Computed values

Cs2U2S5 [Cmce]; r²SCAN+rVV10; absolute local spin moment on U including SOC: 1.73 Bohr magnetons
TiAt2 [P-3m1]; r²SCAN+rVV10; Ti 3d orbital occupancy per atom: 2.8; band center ε_3d − E_VBM of occupied Ti states: -1.15 eV; At 6p orbital occupancy per atom: 5.3; band center ε_6p − E_VBM of occupied At states: -3.51 eV